Simulation summary

We ran SCAN on aluminium orthophosphate (I-4, No. 82) and found that its magnetic moment is 0.00 μB per atom.
We ran r2SCAN+U on arsenious oxide (R3m, No. 160) and found that its formation energy is -1.29 eV per atom. Measurements on As2O3 (phase not stated) find a formation enthalpy of -155 kcal/mol (298 K).
We ran r²SCAN on GeTcO4 (P21/c, No. 14) (remark: not an altermagnet) and found that its spin polarisation of a current along its best direction is 0.00 %, its largest altermagnetic splitting is 0.00 eV and its mean altermagnetic splitting is 0.000 eV.
When D022 VPd3 (I4/mmm, No. 139) (double counting: fixed, bands: pbesol, kelvin: 600) is calculated with PBEsol+DMFT at 600 K with a fixed double counting, the magnetic ions' share of the states at the poorer edge of the gap by DMFT, taken as 0 if there is no gap or a wide band sets it is 0.00 %.